According to r2SCAN+U, BiZn15V16O48 [P1] (remark: the magnetic order is undecided) has a net magnetization of 0.21 μB/atom.

According to r²SCAN, the (010) surface plane of Fe5Be [Cmmm] has a r²SCAN ΔE_ads(H) of -0.87 eV, a r²SCAN ΔE_ads(N) of -2.29 eV and a r²SCAN adsorption energy difference ΔE_H* − ΔE_N* of 1.41 eV.

According to RPBE, the (01-12) surface of Mo3Te4 [R-3] has a work function Φ of 4.98 eV.

At the HSE06+D3 level, MgCdSn2P4 [I-4] shows a calculated band gap E_g of 1.92 eV.

According to r2SCAN, under hydrostatic pressure, Au8(AsO4)7(PO4) [C2] has a bulk modulus B under hydrostatic conditions of 21 GPa.

According to r²SCAN, LaCoNi4 [Cmmm] (elements: metals) has a formation energy E_f of the most favorable swap defect between two different elements of 0.10 eV.

According to r2SCAN+rVV10, NaSr3NbO6 [R-3c] has a calculated band gap E_g of 3.88 eV.

According to r²SCAN, V5GeSi2 [I4/mcm] has a volume of 13.2 Å^3/atom.

At the r²SCAN level, AuGe63 [P-43m] shows a volume of 22.9 Å^3/atom.

According to HSE06, ScIn3N4 [Cm] has a calculated E_g (direct) of 1.73 eV and a calculated band gap with SOC of 1.73 eV.

At the r2SCAN+rVV10 level, the neutral V_Te defect in MoTe6O6F30 [P-1] shows a change in net magnetic moment per vacancy of 0.00 μ_B.

According to the study of doping limits (r2SCAN, against HSE06's band edges), Cs2Mg3SnP4 [P-3m1] has an n-type Fermi-level pinning position below the conduction band edge of -0.41 eV and a p-type pinning energy relative to the VBM of 0.48 eV.

According to HSE06, 24R-carborundum has a calculated band gap E_g of 2.60 eV. In experiments on it, the band gap is 2.73 eV (24R, indirect, exciton energy gap, free-exciton binding energy not added, low temperature, optical absorption and luminescence).

According to HSE06, dilead trioxide (Pb2O3) [P2_1/c] has a calculated E_g (direct) of 2.27 eV, a calculated band gap with SOC of 2.05 eV, a calculated density of 9.84 g/cm3 and a formation energy with respect to competing phases of 28 meV per atom. Experiment gives it a density of 10.05 g/cm³ (monoclinic).

At the r²SCAN level, RbAgS3 [C2/c] shows a bulk modulus B_0 of 16 GPa.

At the r²SCAN level, HfGeSe [P4/nmm] shows a calculated density of 9.71 g/cm3, a formation energy with respect to competing phases of -28 meV per atom, a cohesive energy E_c of 5.30 eV/atom and a DOS at E_F of 0.11 per eV per atom. In the lab, it shows a density of 9.8 g/cm³ (tetragonal, X-ray density from lattice parameters).